First-principles data

crystal	case	functional	remark	stable charge state at the VBM of GaN [e]	stable charge state at the CBM of GaN [e]
N dangling bond (backed by two Si) near the interface of Si3N4 on GaN(1-100)	3.4 Å into the a-Si₃N₄ from interface 2	r2SCAN meta-GGA	one site in one model; shallow levels aren't counted	1	-1
a Ga vacancy near the interface of SiO2 on the polar faces of GaN	3.9 Å into the GaN from interface 2, the N face, (000-1), of GaN against SiO2, at a site bonded to 4 N	HSE06 hybrid DFT	one site in one model; shallow levels aren't counted; the defect moves or rebonds away from this site	4	-3
gallium vacancy in the vicinity of the interface between a pseudomorphic Al₀.₅Ga₀.₅N layer and GaN(0001)	GaN side of interface 1, the Ga-face (0001) of GaN facing Al₀.₅Ga₀.₅N, 3.6 Å in, 4 N neighbours	TASK	one site in one model; shallow levels aren't counted; the defect moves or rebonds away from this site	3	-3
O vacancy plus H close to the interface between Al₂O₃ and the (0001) face of GaN	4.8 Å into amorphous Al₂O₃ from interface 1 (Ga face, (0001), of GaN)	TASK	one site in one model; shallow levels aren't counted; the passivant doesn't stay bonded at the defect; includes a wider rearrangement of the stack	3	1